We ran DFT-r2SCAN on BaSr2CaAu (space group P4/mmm, tetragonal) and found that its ε_2 at 3 eV excluding the intraband (Drude) term is 4.3 and its ε_2 at 5 eV excluding the intraband (Drude) term is 2.4.

When Co2NiSi2 (space group Pmma, orthorhombic) is calculated with DFT-r2SCAN, the ε_2 at 3 eV excluding the intraband (Drude) term is 9.9 and the ε_2 at 5 eV excluding the intraband (Drude) term is 9.3.

We ran DFT-r2SCAN on PdAgZn3 (space group P2_1/m, monoclinic) and found that its ε_2 at 3 eV excluding the intraband (Drude) term is 6.7 and its ε_2 at 5 eV excluding the intraband (Drude) term is 4.9.

We ran DFT-r2SCAN on CrCo2ZnN (space group P4/mmm) and found that its ε_2 at 3 eV excluding the intraband (Drude) term is 11 and its ε_2 at 5 eV excluding the intraband (Drude) term is 10.

We ran DFT-r2SCAN on Fe3Ge (space group Fm-3m, cubic) and found that its ε_2 at 0.5 eV excluding the intraband (Drude) term is 25, its ε_2 at 0.75 eV excluding the intraband (Drude) term is 5.4, its ε_2 at 1 eV excluding the intraband (Drude) term is 5.4, its ε_2 at 1.25 eV excluding the intraband (Drude) term is 11, its ε_2 at 1.5 eV excluding the intraband (Drude) term is 15 and its ε_2 at 2 eV excluding the intraband (Drude) term is 24.

We ran DFT-r2SCAN on SrAgAl2 (space group Cmcm, orthorhombic) and found that its ε_2 at 3 eV excluding the intraband (Drude) term is 13 and its ε_2 at 5 eV excluding the intraband (Drude) term is 3.7.

When Sr2CuGa3Sn4 (space group P-4m2, tetragonal) is calculated with DFT-r2SCAN, the ε_2 at 3 eV excluding the intraband (Drude) term is 18 and the ε_2 at 5 eV excluding the intraband (Drude) term is 5.5.

When Rb2AgCuBr4Cl2 (space group I4/mmm) is calculated with r2SCAN+U+rVV10, the ε_2 at 3 eV excluding the intraband (Drude) term is 0.35 and the ε_2 at 5 eV excluding the intraband (Drude) term is 0.81.